First-principles data

formula, system, theory, nearest-neighbor Fe-Se distance (charge state 0) [Å], displacement of Fe from the lattice site in charge state 0 [Å]
B1 lead(II) selenide, iron substituting for lead (Fe_Pb), DD-RSH-CAM, 2.62, 0.33